Computed values

- monoclinic HfO2 (P21/c), In on Hf's site, charge 0, spin 1/2, about C1 symmetry, nucleus: O with 2 Hf at 2.07 to 2.11 Å, 1 O at 2.33 Å and 1 In at 2.49 Å, with the most spin: HSE (remark: a lower, rearranged state exists) isotropic ¹⁷O hyperfine constant A_iso -48.4 MHz, ¹⁷O axial hyperfine parameter b with A∥ = a + 2b -98.7 MHz, electric quadrupole interaction constant eQV_zz/h of O-17 -11.8 MHz, quadrupole asymmetry parameter 0.32, net unpaired spin inside the atomic Voronoi polyhedron 0.635 electrons, site-projected net spin of s character (PAW sphere) 0.011 electrons
- InGaZnO4 (P2/m), Co on Ga's site, Ga and Zn ordered in rows, charge +1, spin 3/2, about Cs symmetry, nucleus: O with 1 Co at 1.84 Å, 1 Ga at 1.93 Å and 1 Zn at 2.04 Å, 1.84 Å from the atom with the most spin, mean of 2 alike: HSE (remark: the ground state is unsure) isotropic ¹⁷O hyperfine constant A_iso -18.9 MHz, ¹⁷O axial hyperfine parameter b with A∥ = a + 2b -3.43 MHz, electric quadrupole interaction constant eQV_zz/h of O-17 5.43 MHz, quadrupole asymmetry parameter 0.63, net unpaired spin inside the atomic Voronoi polyhedron 0.199 electrons, site-projected net spin of s character (PAW sphere) 0.008 electrons
- m-ZrO2, substitutional Fe impurity at the Zr site, charge -1, spin 5/2, about C1 symmetry, nucleus: O with 3 Zr at 2.12 to 2.20 Å and 1 Fe at 2.34 Å, 2.34 Å from the atom with the most spin: r2SCAN on HSE06 geometries (remark: in a test radical the isotropic part was over 25% off the all-electron value) isotropic ¹⁷O hyperfine constant A_iso -7.07 MHz, ¹⁷O axial hyperfine parameter b with A∥ = a + 2b -1.82 MHz
- cubic Y2O3 (Ia-3), vacancy of Y, charge 0, spin 1/2, on the Y site with 6 O at a mean 2.28 Å, about C2 symmetry, nucleus: O with 1 O at 1.32 Å and 2 Y at 2.57 to 2.61 Å, with the most spin, mean of 2 alike: PBEsol on HSE06 geometries isotropic ¹⁷O hyperfine constant A_iso -22.1 MHz, ¹⁷O axial hyperfine parameter b with A∥ = a + 2b -75.4 MHz, net unpaired spin inside the atomic Voronoi polyhedron 0.448 electrons
- β-Ga2O3 (C2/m), interstitial O next to interstitial O, charge +1, spin 1/2, about C1 symmetry, nucleus: O with 1 O at 1.31 Å and 1 Ga at 2.02 Å, part of the defect and with the most spin: PBEsol on HSE06 geometries (remark: this charge is never the stable one) isotropic ¹⁷O hyperfine constant A_iso -23.4 MHz, ¹⁷O axial hyperfine parameter b with A∥ = a + 2b -77.0 MHz, electric quadrupole interaction constant eQV_zz/h of O-17 13.3 MHz, net unpaired spin inside the atomic Voronoi polyhedron 0.440 electrons
- α-quartz SiO2, substitutional C impurity at the Si site complexed with a substitutional As impurity at the Si site, charge 0, spin 1/2, about C1 symmetry, nucleus: O with 1 Si at 1.62 Å and 1 As at 1.73 Å, 1.73 Å from the atom with the most spin, the higher in isotropic coupling's size of 2 such: HSE (remark: this charge is never the stable one) isotropic ¹⁷O hyperfine constant A_iso -21.6 MHz, ¹⁷O axial hyperfine parameter b with A∥ = a + 2b -8.50 MHz, electric quadrupole interaction constant eQV_zz/h of O-17 -7.98 MHz, quadrupole asymmetry parameter 0.40, net unpaired spin inside the atomic Voronoi polyhedron 0.044 electrons, site-projected net spin of s character (PAW sphere) 0.003 electrons
- sinoite (Si2N2O), substitutional Ge impurity at the Si site, charge -1, spin 1/2, about C1 symmetry, nucleus: O with 1 Si at 1.61 Å and 1 Ge at 1.89 Å, 1.89 Å from the atom with the most spin: r2SCAN on HSE06 geometries (remark: this charge is never the stable one; in a test radical the isotropic part was over 25% off the all-electron value) isotropic ¹⁷O hyperfine constant A_iso -161 MHz, ¹⁷O axial hyperfine parameter b with A∥ = a + 2b -29.5 MHz
- θ-Al2O3 (C2/m), vacancy of Al, charge 0, spin 3/2, on the Al site with 4 O at a mean 1.77 Å, about C2 symmetry, nucleus: O with 3 Al at 1.75 to 1.85 Å, 2.7 Å from the atom with the most spin, mean of 2 alike: r2SCAN on HSE06 geometries (remark: the ground state is unsure; in a test radical the isotropic part was over 25% off the all-electron value) isotropic ¹⁷O hyperfine constant A_iso -2.02 MHz, ¹⁷O axial hyperfine parameter b with A∥ = a + 2b -1.53 MHz
- ordered Hf0.5Zr0.5O2 (Pc, no. 7), O-site vacancy complexed with a substitutional C impurity at the O site, polar orthorhombic phase, Hf and Zr in alternate (001) planes, charge +1, spin 1/2, on the O site with 2 Hf and 2 Zr at a mean 2.19 Å and the O site with 2 Hf and 2 Zr at a mean 2.19 Å, about C1 symmetry, nucleus: O with 2 Hf at 2.03 to 2.21 Å and 1 Zr at 2.11 Å, 2.53 Å from the atom with the most spin: r2SCAN on HSE06 geometries (remark: this charge is never the stable one; in a test radical the isotropic part was over 25% off the all-electron value) isotropic ¹⁷O hyperfine constant A_iso -41.8 MHz, ¹⁷O axial hyperfine parameter b with A∥ = a + 2b -12.2 MHz
- MgO, substitutional C impurity at the O site, charge 0, spin 1, about D3d symmetry, nucleus: O with 6 Mg at 2.08 to 2.11 Å, 3.03 Å from the atom with the most spin, mean of 6 alike: PBEsol on HSE06 geometries isotropic ¹⁷O hyperfine constant A_iso -0.23 MHz, ¹⁷O axial hyperfine parameter b with A∥ = a + 2b -1.17 MHz, electric quadrupole interaction constant eQV_zz/h of O-17 0.47 MHz, net unpaired spin inside the atomic Voronoi polyhedron 0.011 electrons
- quartz-type GeO2, O-site vacancy complexed with an O-site vacancy, charge -1, spin 1/2, about C2 symmetry, nucleus: O with 2 Ge at 1.71 to 1.83 Å, 1.83 Å from the atom with the most spin, mean of 2 alike: DD-PBE0 on HSE06 geometries isotropic ¹⁷O hyperfine constant A_iso 3.64 MHz, ¹⁷O axial hyperfine parameter b with A∥ = a + 2b -3.63 MHz, electric quadrupole interaction constant eQV_zz/h of O-17 -7.60 MHz, net unpaired spin inside the atomic Voronoi polyhedron 0.017 electrons